Calculated properties

According to rev-vdW-DF2, Pb2Ga2Te5 [P-3m1] (-2% biaxial strain in the (11-20) plane) has an electronic density of states near the Fermi level (within about 0.2 eV) of 0.408 states/eV per atom, an E(ε) − E(0) of 2.435 meV/atom and a mean biaxial stress (tension positive) of -0.731 GPa. According to LDA (VWN), LuZnTlC2 [P-4m2, tetragonal] (remark: doubtful) has an electronic density of states near the Fermi level (within about 0.2 eV) of 0.330 states/eV per atom. At the revPBE level, SiGe [P6_3/mmc, hexagonal] (on the lattice of SiSn) shows an electronic density of states near the Fermi level (within about 0.2 eV) of 0.555 states/eV per atom. At the r2SCAN+SOC level, AuC6 [P6/mmm] (at 9 GPa) shows an electronic density of states near the Fermi level (within about 0.2 eV) of 0.134 states/eV per atom. According to DFT-r2SCAN, Hg6PAs [P-6m2, hexagonal] has an electronic density of states near the Fermi level (within about 0.2 eV) of 0.394 states/eV per atom. At the DFT-PBEsol level, CuAlO2 [I-42d, tetragonal] (+1.6% biaxial strain in the (001) plane) (remark: doubtful) shows an electronic density of states near the Fermi level (within about 0.2 eV) of 0.103 states/eV per atom. According to DFT (LDA), ErSi2 [P6/mmm] (-3% biaxial strain in the (0001) plane) (remark: doubtful) has an electronic density of states near the Fermi level (within about 0.2 eV) of 2.644 states/eV per atom and an average vF of 0.973 10⁵ m/s. At the WC level, Sr2HfRuO6 [I4/m, tetragonal] shows an electronic density of states near the Fermi level (within about 0.2 eV) of 0.264 states/eV per atom, a spin polarization near the Fermi level of -95.75 % and a maximum local spin moment of 1.232 μ_B. At the DFT-r2SCAN level, HfTiSi2 [Cmmm, orthorhombic] shows an electronic density of states near the Fermi level (within about 0.2 eV) of 0.499 states/eV per atom and an average vF of 4.235 10⁵ m/s. At the DFT-r2SCAN level, CrSnO3 [R3, rhombohedral] (remark: not the ground state) shows an electronic density of states near the Fermi level (within about 0.2 eV) of 0.416 states/eV per atom, a spin polarization near the Fermi level of 0.55 % and a maximum local spin moment of 2.655 μ_B. According to revPBE, AuFeSe2 [R3m] has an electronic density of states near the Fermi level (within about 0.2 eV) of 1.038 states/eV per atom, an average vF of 1.987 10⁵ m/s, a spin polarization near the Fermi level of -47.50 % and a maximum local spin moment of 3.209 μ_B. According to vdW-DF-cx, rock-salt LaAs [Fm-3m] (+4.5% biaxial strain in the (001) plane, other dimensions held) (remark: doubtful) has an electronic density of states near the Fermi level (within about 0.2 eV) of 0.090 states/eV per atom.